r2SCAN+D3(BJ) predicts that the (010) facet of AgBaF6 (No. 12) (7.7 Å film) has a calculated band gap of 0.00 eV.
DFT-PBEsol predicts that Sb on the Cu site in CaCu2O3 (No. 59) (1 in 16) has a substitution energy of -0.40 eV.
DFT-HSE06 predicts that AuCo2Cu2Hf3 (No. 40) has an electronic density of states near the Fermi level (within about 0.4 eV) of 0.480 states/eV per atom.
DFT-r2SCAN gives Al on the Ir site in A15 Cr3Ir (1 in 8) an electronic density of states near the Fermi level (within about 0.4 eV) of 1.185 states/eV per atom.
DFT-HSE06 predicts that the (10-11) facet of Ir6Ta7 (No. 166) (8.9 Å film) has a work function φ of 4.49 eV.
DFT-PBEsol predicts that W2SiC (Pmm2) has an incompressibility of 265 GPa.
HISS predicts that BrN3Pb (No. 62) has a calculated band gap of 3.84 eV.
PET-OMat-S (machine-learned potential) predicts that a neutral Nb vacancy (8-fold site) in Nb8V (I4/mmm) (27-atom cell, V-rich) has a formation enthalpy of 2.58 eV.
DFT-PBEsol predicts that W on the Ta site in A15 SnTa3 (1 in 24) has a substitution energy of 0.28 eV.
HISS gives the (110) facet of BrCsHgI2 (No. 11) (10.2 Å film) (remark: doubtful: it includes the strain energy of another functional's geometry) a surface energy of 0.04 J/m².
DFT (LDA) gives the (010) surface of RbCaBrI2 (P21/m) (9.2 Å film) an ionisation energy of 6.03 eV.
DFT-r2SCAN predicts that Ag on the Ti site in tetragonal STO (No. 140) (1 in 8) has a unit-cell parameter a of 5.539 Å, a c-axis lattice parameter of 7.856 Å, a mean dopant-site bond length (CN = 6) of 2.038 Å and a relative change in volume per atom of 1.115 %.
SOGGA11 gives Fe8GaIn3Ni2 (No. 6) a calculated band gap of 0.00 eV.
DFT-HSE06 gives Hf3Ni2Si2Ge2 (Cm) a calculated band gap of 0.00 eV.
DFT-r2SCAN gives Ga5MnSc6 (No. 71) a volume per atom of 18.0 Å^3/atom.
DFT-PBEsol gives a neutral interstitial H atom in Al2CuNiPt2 (No. 160) (24-atom cell, from the pure elements) a formation enthalpy of -0.06 eV.